Computed values

Task: estimate the DFT (r2SCAN) result for Sr₂Ni₅Ge₄ in Fmmm.
Answer: average Bader charge of Sr 1.38 e, average Bader charge of Ni -0.34 e and average Bader charge of Ge -0.27 e

Task: estimate the DFT (r2SCAN) result for Zn₁₁Ga₁₇Al in Cm.
Answer: average Bader charge of Zn -0.01 e, average Bader charge of Ga -0.04 e and average Bader charge of Al 0.91 e